DFT results

crystal, system, theory, remark, "core-level Zr 3d5/2 binding energy (from the vacuum level of the adsorbate-free surface, calibrated to one measured line) [eV]"
hydroxylated (-111) face of monoclinic-phase ZrO2 bearing 4.5 bridging OH groups per square nanometer, "surface Zr atom (bonded to 6 O, and to Se of the adsorbate; 1.7 Å below the adsorbate-free surface's top heavy atom) beside reacted H2Se (split into HSe (on Zr) and H (on O)), coverage 0.75 × 10¹⁴ cm⁻²", PBEsol ΔSCF on r²SCAN+rVV10 geometries, "its lab check passed, but had no case like this; its calibration, in a metal, may not carry over; other products may be lower; less sure for a transition metal in a compound", 185.67